Calculated properties

[r²SCAN] InAlP2 (P-4m2), Rh on In's site: Bader charge of the Rh atom (defect charge +2) = 0.04 e, Bader charge of the Rh atom (defect charge +1) = 0.06 e
[r²SCAN with HSE06 band edges + a polaron self-interaction correction] YAG (yttrium aluminium garnet), cadmium substitutional on yttrium (remark: the host's gap may be too narrow; the carriers probably lie mostly on the host's atoms; this method missed its lab check): transition level above valence band (0/-1) = 1.44 eV, transition level below conduction band (0/-1) = 4.81 eV
[PBEsol] hydroxylated α-cristobalite SiO₂(101) (single silanols, 4.9 OH/nm²), band of the torsion of CH3 bonded to C (one mode per cell) at the reacting site after the step O-HfCl3* + tBuOH → O-HfCl2(OtBu)* + HCl (earlier: HfCl4 binds at O-H and loses Cl as HCl), in-plane cell area of 1.6 nm² (remark: not checked against measurements; the product may have lower forms; rough, from few k-points): infrared intensity (per cell, summed over both in-plane directions) = 0.6 km/mol
[harmonic transition-state theory on RPBE//rev-vdW-DF2] Ru(CO)₅ + O → Ru(CO)₄ + CO₂ reaction with all species adsorbed on Ru(0001) (remark: a ligand is bound by another atom than usual; the barrier may be far too high, as the path may not begin at the reactant's lowest pose; the path's real top is probably higher; only an estimate, as no saddle converged): log10 of the forward rate constant in s⁻¹ (200 °C, per site at unit coverages) = -1.4, log10 of the forward rate constant in s⁻¹ (300 °C, per site at unit coverages) = 0.9, log10 of the forward rate constant in s⁻¹ (400 °C, per site at unit coverages) = 2.6, log10 of the backward rate constant in s⁻¹ (300 °C, per site at unit coverages) = 10.3
[PBEsol on HSE06 geometries] monoclinic ZrO2 (P21/c), N on O's site next to Nb on Zr's site, charge +1, spin 1/2, on the O site with 3 Zr at a mean 2.09 Å, about C1 symmetry, nucleus: Zr with 6 O at 2.03 to 2.27 Å and 1 N at 2.25 Å, 2.25 Å from the atom with the most spin (remark: not checked against measurements; this charge is never the stable one): quadrupole coupling eQVzz/h of ⁹¹Zr = -26.2 MHz
[HSE06 on r²SCAN geometries] amorphous In-Ga-Zn oxide (In:Ga:Zn = 2:3:1), O atom (neighbours Zn at 1.87 Å (which has 3 O), In at 2.15 Å (5 O), In at 2.20 Å (6 O); 2.97 Å from the defect) at an O vacancy with one H 3.0 Å away (charge 0; as H on metal; the missing O was bonded to 2 Ga and 1 Zn; the metals nearest to the vacant site are Zn at 2.1 Å, In at 2.1 Å, In at 2.5 Å, Ga at 3.2 Å and Ga at 3.6 Å) (remark: a learned potential made the glass; this form is never the stable one in HSE06): net s spin on the atom (in its PAW sphere) = 0.010 electrons, net p spin on the atom (in its PAW sphere) = 0.086 electrons
[r²SCAN molecular dynamics] single-layer MoS₂ in which S has been replaced by F at a density of 1.4 per square nanometre, recoil ejection of Mo from the surface, one trajectory following a 17.59 eV push of Mo directly away from the surface along its normal, 5 Mo-S and 1 Mo-F bonds holding it, 1.58 Å beneath the uppermost atom, 1.40 nm² cell at 0 K: rise of the Mo (at 95.71 fs) = 3.55 Å, rise of the Mo (at 115.32 fs) = 4.01 Å, rise of the Mo (at 144.74 fs) = 4.55 Å, rise of the Mo (at 180.7 fs) = 5.03 Å, rise of the Mo (at 226.47 fs) = 5.52 Å
[RPBE//rev-vdW-DF2] CHCHCCH(O)CH₂CH₂CC* dissociation to CCHCCH(O)CH₂CH₂CC* + H* at the (100) surface of iridium (remark: not checked against measurements): reaction energy (each species adsorbed separately) = 0.32 eV
[optB86b-vdW on r²SCAN geometries] MoN (Pnma), Sn migration by the interstitial mechanism, axes b < c < a (remark: not checked against measurements; the perfect host can distort, which makes this less sure): migration barrier (along [010]) = 2.92 eV, migration barrier (in all three dimensions) = 3.39 eV, solution energy at the highest saddle (against bulk Sn) = 13.82 eV
[r²SCAN on HSE06 geometries] alpha-gallium mononitride, lithium–oxygen defect pair (Li_{Ga}–O_{N}), q = +1, S = 1, approximate C1 symmetry: net spin on all the Ga atoms = -0.05 electrons, net spin on all the Li atoms = 0.05 electrons, net spin on all the N atoms = 2.00 electrons, net spin on all the O atoms = 0.01 electrons
[r²SCAN] reduced-density amorphous InGaZnO₄ (ρ = 5.24 g cm⁻³), O atom (bonded to 1 In and 2 Zn; to 1 In, 1 Ga and 2 Zn without the defect; 3.05 Å from the defect) at interstitial H (charge -1; as a hydroxyl; nearest metals Zn at 2.5 Å, Zn at 2.6 Å, In at 2.8 Å, Ga at 2.9 Å and Zn at 3.1 Å) (remark: not checked against measurements; a learned potential made the glass; the structure isn't a minimum in HSE06; metals trap two of the electrons, and in HSE06 such forms are almost never as stable as charge +1; without the cell's charged background, about 0.2 eV higher per unit of positive charge; with the core hole its sign may differ): initial-state O 1s binding-energy shift (relative to its element's mean in the defect-free film) = -0.44 eV, initial-state O 1s binding-energy shift (relative to the same atom without the defect) = -0.94 eV
[rev-vdW-DF2] adsorbed SiI₂N(C(CH₃)(NCH(CH₃)₂))(CH(CH₃)₂) on CoSi₂(110) (Co/Si termination): N-Si bond length within the adsorbate = 1.86 Å, longest Si-I bond length within the adsorbate = 2.76 Å
[r²SCAN] amorphous In-Ga-Zn-O (In:Ga:Zn = 2:1:3), O atom (bonded to 2 In and 1 Ga; 2.33 Å from the defect) at interstitial H (charge +1; as a hydroxyl; nearest metals Zn at 2.6 Å, Ga at 2.8 Å, In at 2.8 Å, In at 2.8 Å and Ga at 2.9 Å) (remark: such values missed their lab check; a learned potential made the glass; includes a lasting rearrangement of the glass): quadrupole coupling C_Q of ¹⁷O = 4.54 MHz, field-gradient asymmetry η = 0.85
[r²SCAN+rVV10 on rev-vdW-DF2 geometries] (111) face of bare platinum, ordered monolayer of the carboxylic acid C12H25NO2 (R-COOH → RCOO* + ½ H2, R = 11-aminoundecyl), 3.75 molecules/nm², 1 per cell (remark: this kind of calculation missed its lab check; such changes were mostly too negative): change in work function on coating = -2.86 eV
[optB88-vdW//rev-vdW-DF2] reaction Si3H8* → SiH3SiH2SiH2* + H* on Si-terminated IrSi(011) (axes b < a < c) precovered with 2.5 CH2CHCH2 per nm², in-plane cell area 1.57 nm² (remark: the same calculation in rev-vdW-DF2 missed its lab check on clean surfaces' barriers; the saddle has no imaginary mode on a rigid slab; the layer rearranges into a higher form than its reference, and a lower one may exist; any barrier to entering the layer is left out; the saddle is mainly another motion than the bond's breaking): energy of the transition state relative to the gas-phase reactant = -0.11 eV
[r²SCAN] zincblende gallium monophosphide (No. 216), arsenic substitutional on gallium, ground-state structure at each charge state q (remark: not checked against measurements): isotropic principal value of the elastic dipole (positive if it expands the crystal) (charge 0) = 5.1 eV
[B3LYP-D4/C-PCM] the aqueous oxidation of the Ge-Si bond of GeH(SiH3)2-SiH3 (a cluster model of SiGe) by H2SO5, 3 further explicit waters, etchant at 1 mol/L, its parts already together, one-step oxidation (remark: this method missed its lab check; ωB97M-V's barriers for Ge and SiGe are far above those from measured etch rates): Gibbs energy rise at 25 °C (between the two points that set ωB97M-V's barrier) = 106.7 kJ/mol
[r²SCAN molecular dynamics] H/Si(111) (initially one H atop each surface Si) with 0.9 × 10¹⁴ cm⁻² of the H replaced by I, recoil ejection of SiI from the surface, one run with SiI recoiling as a unit at an initial 30.81 eV along the outward normal, bound to the surface by 3 Si–Si bonds, its Si starting 2.49 Å below the uppermost atom, 1.15 nm² supercell at 0 K: largest displacement in the slab (as the SiI comes clear) = 0.41 Å
[HSE06 on r²SCAN geometries] amorphous In-Ga-Zn-O (In:Ga:Zn = 10:1:1), O atom (bonded to 2 In, 1 Ga and 1 Zn; 2.98 Å from the defect) at an O vacancy holding one H (charge +1; as H on metal; the missing O was bonded to 3 In and 1 Ga; nearest metals Ga at 1.9 Å, In at 2.3 Å, In at 2.5 Å, In at 2.8 Å and In at 3.5 Å) (remark: such values missed their lab check; a learned potential made the glass): quadrupole coupling C_Q of ¹⁷O = 3.35 MHz
[r²SCAN] diffusion of Hf along the fcc Rh Σ5 (210)[001] symmetric tilt GB (remark: this method missed its lab check; may depend on the cell's width): migration barrier of the pair of substitutional Hf and a vacancy on Rh sites (along [001]) = 1.94 eV, migration barrier of the Hf interstitial or interstitialcy (along [1-20]) = 2.16 eV
[CCSD(T)//ωB97X-D3(BJ)] gaseous CrO2H(OiPr), name: hydrido(isopropoxo)dioxochromium (remark: not checked against measurements; a large triples correction): vertical electron affinity = 1.57 eV, adiabatic electron affinity = 2.32 eV, anion vertical detachment energy = 2.70 eV
[r²SCAN] a-In-Ga-O (cation ratio In:Ga = 3:1), O atom (bonded to 2 In and 1 Ga; 3.21 Å from the defect) at interstitial H (charge -1; as a hydroxyl; nearest metals Ga at 2.7 Å, Ga at 2.7 Å, In at 2.8 Å, In at 2.8 Å and Ga at 3.2 Å) (remark: not checked against measurements; a learned potential made the glass; metals trap two of the electrons, and in HSE06 such forms are almost never as stable as charge +1; includes a lasting rearrangement of the glass; without the cell's charged background, about 0.2 eV higher per unit of positive charge; with the core hole its sign may differ): initial-state O 1s binding-energy shift (relative to its element's mean in the defect-free film) = -0.14 eV, initial-state O 1s binding-energy shift (relative to the same atom without the defect) = 0.11 eV
[r²SCAN] tetragonal NbAl₃ (niobium trialuminide) (No. 139), D022 structure, shear on the (001) plane in the [110] direction, remaining stresses relaxed to zero: stiffness of the softest long-wavelength acoustic wave (at 14% shear strain) = 50.3 GPa, stiffness of the softest long-wavelength acoustic wave (at 17.5% shear strain) = 39.6 GPa
[DD-PBE0 on HSE06 geometries] monoclinic gallium sesquioxide, indium–sulfur defect pair (In_{Ga}–S_{O}), charge +1, spin 1/2, on the O site with 3 Ga at a mean 1.91 Å and the Ga site with 6 O at a mean 2.00 Å, about C1 symmetry, nucleus: O with 3 Ga at 1.89 to 2.09 Å, 2.39 Å from the atom with the most spin (remark: this charge is never the stable one): isotropic ¹⁷O hyperfine coupling a = -101 MHz, axial ¹⁷O hyperfine coupling b (A∥ = a + 2b) = -58.7 MHz, net spin on the atom (in its Voronoi cell) = 0.356 electrons
[r²SCAN+rVV10] β-Si3N4(0001) with 6.0 NH2 and 6.0 NH per nm², etch step (*N)TiF3 + HCl(g) → *NH + TiClF3(g) (HCl breaking the last Ti-N back bond; once the site has reacted with 2 HF; Ti in place of the reacting Si atom; the site also has a dative bond to *NH; the site also has a dative bond to *NH2), 1.50 nm² cell (remark: the reference surface relaxed to a lower form; charges from the smooth valence density): Bader charge of the reacting Ti atom at the transition state = 2.33 e, Bader charge of the reacting Cl atom at the transition state = -0.40 e, Bader charge of the reacting H atom at the transition state = 0.39 e
[r²SCAN with HSE06 band edges] cubic ordered Mg₀.₂₅Zn₀.₇₅Se (No. 215), interstitial nitrogen atom, ordered alloy (remark: a lower state may be missing; the host's gap may be too narrow): transition level above valence band (+1/0) = 0.77 eV, transition level below conduction band (+1/0) = 1.87 eV, transition level above valence band (0/-1) = 1.81 eV, transition level below conduction band (0/-1) = 0.82 eV
[HISS] tetragonal SrTiO3 (I4/mcm), Pt on Ti's site, net spin 0 μB at charge 0 and 1 μB at charge -1 (remark: depends on the cell's size; may include a distortion of the host itself; such values missed their lab check): vertical photoionization energy (electron release from charge -1) = 1.89 eV, vertical emission energy if radiative (hole capture at charge -1) = 2.17 eV
[RPBE on rescaled r²SCAN geometries] additional Cl atom in a-Ru₇₀Ta₃₀, in one cell, at the highest saddle of the easiest endless path, with nearby atoms Ru 2.22, Ta 2.30, Ta 2.42, Ru 2.44, Ru 2.61, Ta 2.77, Ta 2.79 Å away, without zero-point energy (remark: not checked against measurements; for H in metallic glasses such barriers are mostly above the measured ones; a learned potential made the glass): activation energy of permeation (per atom, from Cl2 gas) = 3.40 eV
[r²SCAN with HSE06 band edges] ordered Hf₀.₅Zr₀.₅O₂ (No. 4), interstitial gold atom, ordered alloy (remark: a lower state may be missing; spin-orbit coupling matters here, and is left out; less sure for a partly filled d or f shell; the carriers may be the host's own; an unsure finite-size correction; a charge may not be stable; the host's gap may be too narrow): transition level above valence band (+4/+3) = 0.41 eV, transition level below conduction band (+4/+3) = 5.30 eV
[r²SCAN+rVV10] F-terminated amorphous HfO₂ (6.7 F nm⁻²), surface Hf atom (bonded to 3 O and 3 F, and to O of the adsorbate; 2.7 Å below the adsorbate-free surface's top heavy atom) beside intact adsorbed H2O, at a coverage of 0.84/nm² (remark: one small patch, and a learned potential made the glass; the surface is metastable, as it has a lower form; a bond of the surface opens): shortest bond length Hf-O = 1.97 Å, longest bond length Hf-O = 2.03 Å, shortest bond length Hf-F = 2.20 Å, longest bond length Hf-F = 2.24 Å, bond length Hf-O (to the adsorbate) = 2.25 Å
[r²SCAN ΔSCF on HSE06 geometries] amorphous ZrO2 on amorphous Al2O3, O atom (bonded to 4 Al at 1.78 to 2.16 Å; 4.9 Å from the defect's centre; 3.3 Å into the amorphous Al2O3 from the interface) at interstitial H (charge +1; 1.8 Å into the amorphous Al2O3 from the interface) in a stack (remark: atoms' shifts narrowly missed their lab check; one small model of the interface; includes this model's interface dipole): core-level O 1s binding-energy shift (relative to the mean line inside the amorphous ZrO2 without the defect) = 1.55 eV
[r²SCAN on r²SCAN+rVV10 geometries] bare (100) face of TiN, C atom (in C11H10Co2O5; bonded to O and 2 Co) of the adsorbed product of the step CCTBA → CO* + C11H10Co2O5* (CCTBA dissociates at its Co-C bond), at a coverage of 0.86/nm² (remark: the product may have lower forms): Bader charge of C (ground state) = 0.70 e, Bader charge of C (with the core hole, counting its charge) = -0.02 e, adsorbate's gain of Bader electrons with the core hole (which overstates the charge transfer) = 0.86